Calculations on CrFe2V3 (P4/mmm) with r2SCAN yield a formation enthalpy of -0.1 eV/atom.

Calculations on O6RbSbTe (P312) with r2SCAN yield a formation enthalpy of -1.5 eV/atom.

Calculations on AgIn3Te4 (P-4m2) with r2SCAN+rVV10 yield a formation enthalpy of -0.2 eV/atom.

Calculations on Li2MnScSe4 (P2/m) with r2SCAN yield a formation enthalpy of -1.4 eV/atom.

With r2SCAN+rVV10, we obtain for CuInI4 (I-4) a formation enthalpy of -0.5 eV/atom.

With r2SCAN, we obtain for In2MgO6Sn (R3) a formation enthalpy of -2.1 eV/atom.

Calculations on Al9Mn3Y2 (Cmcm) with r2SCAN yield a formation enthalpy of -0.4 eV/atom.

Calculations on CsO6Pb2Pu (R3) with r2SCAN+U yield a formation enthalpy of -1.8 eV/atom.

Calculations on C11H13N3O9Zn (P-1) with r2SCAN+rVV10 yield a formation enthalpy of -0.6 eV/atom.

Calculations on Mn5Si (Cmmm) with r2SCAN yield a formation enthalpy of -0.1 eV/atom.

With r2SCAN, we obtain for Zr2Ni3CuIn2 (P3m1) a formation enthalpy of -0.4 eV/atom.

Calculations on Y2IrPdIn4 (Amm2) with r2SCAN yield a formation enthalpy of -0.7 eV/atom.

With r2SCAN+rVV10, we obtain for AcK2NpSe4 (P2/m) a formation enthalpy of -1.9 eV/atom.

With r2SCAN, we obtain for MgO12Pu3Tl2 (C2/m) a formation enthalpy of -2.2 eV/atom.

With r2SCAN, we obtain for Ca3Ni2 (R-3) a formation enthalpy of 0.0 eV/atom.

With r2SCAN, we obtain for CoGeNO (P4/mmm) a formation enthalpy of -0.2 eV/atom.